{"formula": "4H-carborundum", "case": "vacancy–F complex (v_{Si}–Fᵢ), k configuration on the Si sublattice, M(q = -2) = 1 μ_B, M(q = -3) = 0 μ_B", "xc": "DD-r2SCAN", "total mass-weighted distortion ΔQ (-2/-3) [amu^½ Å]": 1.23, "largest single-atom relaxation between charge states -2 and -3 [Å]": 0.21}
{"formula": "rutile titanium(IV) oxide", "case": "Ti-site Cr, N↑ − N↓ equivalent to 1 μB at q = +1 and 2 μB at q = 0", "xc": "r2SCAN meta-GGA", "remark": "depends on the cell's size", "total mass-weighted distortion ΔQ (+1/0) [amu^½ Å]": 2.86, "largest single-atom relaxation between charge states +1 and 0 [Å]": 0.14}
{"formula": "zircon (ZrSiO₄)", "case": "Si-site P, overall spin moment 1 μB when the defect charge is 0, 0 μB when it is -1, metastable arrangement when it is 0", "xc": "HISS", "remark": "one charge is never the lowest (negative U); it has rearranged away from the named sites", "total mass-weighted distortion ΔQ (0/-1) [amu^½ Å]": 7.28, "largest single-atom relaxation between charge states 0 and -1 [Å]": 0.99}
{"formula": "O interstitial near the amorphous Al₂O₃/bixbyite In₂O₃(001) interface", "case": "site 2.7 Å deep on the a-Al₂O₃ side of interface 2, coordination 1 Al + 1 In + 1 O for q = +2, 2 Al + 2 In for q = -2", "xc": "HSE06 hybrid DFT", "remark": "one site in one model; a metastable level; not converged with the cell's size; its depth differs with its charge; this method missed its lab check; includes rebonding", "mass-weighted distortion ΔQ (+2/+1) [amu^½ Å]": 5.5}
{"formula": "rutile SnO2", "sg": "P42/mnm", "case": "vacancy of Sn, net spin 1 μB at charge -3 and 0 μB at charge -4", "xc": "HSE06 hybrid DFT", "remark": "an unsure charge correction", "total mass-weighted distortion ΔQ (-3/-4) [amu^½ Å]": 3.03, "largest single-atom relaxation between charge states -3 and -4 [Å]": 0.22}
{"formula": "substitutional In on an Hf site near the amorphous HfO₂/amorphous In₂O₃ interface", "case": "within a-HfO₂, 5.4 Å beyond interface 1, first shell of 7 O", "xc": "HSE06 hybrid DFT", "remark": "one site in one model; includes a wider rearrangement of the stack; involves a charge at which the stack's own anions bond to each other; this method missed its lab check; includes rebonding", "mass-weighted distortion ΔQ (+1/-1) [amu^½ Å]": 21.4}
{"formula": "wurtzite gallium mononitride", "case": "Al–H complex (Al_{Ga}–Hᵢ), N↑ − N↓ equivalent to 1 μB at q = 0 and 0 μB at q = -1", "xc": "r2SCAN meta-GGA", "remark": "one charge is never the lowest (negative U); the pair isn't bound at some charges", "total mass-weighted distortion ΔQ (0/-1) [amu^½ Å]": 1.95, "largest single-atom relaxation between charge states 0 and -1 [Å]": 0.18}
{"formula": "baddeleyite (zirconium(IV) oxide)", "case": "Zr-site Pt, N↑ − N↓ equivalent to 1 μB at q = +1 and 0 μB at q = 0", "xc": "r2SCAN meta-GGA", "total mass-weighted distortion ΔQ (+1/0) [amu^½ Å]": 1.45, "largest single-atom relaxation between charge states +1 and 0 [Å]": 0.09}
{"formula": "interstitial O near the Al₂O₃/In₀.₅Ga₀.₅As(001) interface, the In₀.₅Ga₀.₅As being As-terminated", "case": "0.2 Å into the In0.5Ga0.5As from interface 1, the upper As-terminated (001) face of In0.5Ga0.5As against Al2O3, bonded to 1 Al + 1 As at charge +2, bonded to 1 Al + 1 As at charge 0", "xc": "HSE06 hybrid DFT", "remark": "one site in one model; one charge is only metastable; includes a wider rearrangement of the stack; this method missed its lab check; includes rebonding", "mass-weighted distortion ΔQ (+2/0) [amu^½ Å]": 16.7}
{"formula": "monoclinic HfO2", "sg": "P21/c", "case": "S on O's site next to interstitial H, on the O site with 3 Hf neighbours at a mean 2.08 Å, net spin 1 μB at charge +2 and 0 μB at charge +1", "xc": "r2SCAN meta-GGA", "remark": "it has rearranged away from the named sites; one charge is never the lowest (negative U)", "total mass-weighted distortion ΔQ (+2/+1) [amu^½ Å]": 2.72, "largest single-atom relaxation between charge states +2 and +1 [Å]": 0.25}
{"formula": "beta-gallium sesquioxide", "case": "Ga-site K, on Ga bonded to 6 O at 2.00 Å on average, magnetization 1 μB per cell at charge +1 and 0 μB per cell at charge 0", "xc": "r2SCAN meta-GGA", "remark": "the same atoms are lower as another defect", "total mass-weighted distortion ΔQ (+1/0) [amu^½ Å]": 2.33, "largest single-atom relaxation between charge states +1 and 0 [Å]": 0.18}
{"formula": "zinc-blende gallium monoarsenide", "case": "Si–vacancy complex (Si_{As}–v_{Ga}), N↑ − N↓ equivalent to 1 μB at q = -1 and 0 μB at q = -2", "xc": "HISS", "remark": "one charge is never the lowest (negative U)", "total mass-weighted distortion ΔQ (-1/-2) [amu^½ Å]": 4.00, "largest single-atom relaxation between charge states -1 and -2 [Å]": 0.33}
{"formula": "alpha-quartz silicon(IV) oxide", "case": "F–vacancy complex (F_{O}–v_{O}), N↑ − N↓ equivalent to 0 μB at q = +1 and 1 μB at q = 0", "xc": "HISS", "total mass-weighted distortion ΔQ (+1/0) [amu^½ Å]": 4.74, "largest single-atom relaxation between charge states +1 and 0 [Å]": 0.74}
{"formula": "β-trisilicon tetranitride", "case": "O–vacancy complex (O_{N}–v_{N}), N sites with 3 Si ligands, mean bond length 1.73 Å, and 3 Si ligands, mean bond length 1.74 Å, net spin moment 0 μB when the charge is 0 and 1 μB when it is -1, metastable geometry at charge -1", "xc": "r2SCAN meta-GGA", "total mass-weighted distortion ΔQ (0/-1) [amu^½ Å]": 1.92, "largest single-atom relaxation between charge states 0 and -1 [Å]": 0.19}
{"formula": "V_Si near the fully strained Si₀.₅Ge₀.₅/Si(001) heterointerface", "case": "Δz = 2.0 Å into Si from interface 1, site with coordination 4 (all Si)", "xc": "HSE06 hybrid DFT", "remark": "one site in one model; one charge is only metastable; a nearby site is lower; a lower state of another sort isn't counted; this method missed its lab check", "mass-weighted distortion ΔQ (+2/0) [amu^½ Å]": 7.3}
{"formula": "corundum (aluminum(III) oxide)", "case": "oxygen divacancy (v_{O}–v_{O}), N↑ − N↓ equivalent to 1 μB at q = +1 and 0 μB at q = 0", "xc": "HISS", "total mass-weighted distortion ΔQ (+1/0) [amu^½ Å]": 1.60, "largest single-atom relaxation between charge states +1 and 0 [Å]": 0.15}